Within r2SCAN+rVV10, a surface O atom (bonded to 2 Al, and to Mo of the adsorbate; 0.1 Å below the adsorbate-free surface's top heavy atom; one of 2 alike) beside the adsorbed product of the step O-H* + O-MoF5* → (O)2MoF4* + HF (earlier: MoF6 binds at O-H and loses F as HF) on hydroxyl-terminated α-Al2O3(0001) at a bridging OH coverage of 15.3 nm⁻² (surface concentration Γ = 0.73 nm⁻²) (remark: the product may have lower forms) is found to have a length of the shortest oxygen–aluminum bond of 1.86 Å, a max. O-Al bond distance of 1.96 Å and a d(O–Mo_ads) of 1.85 Å.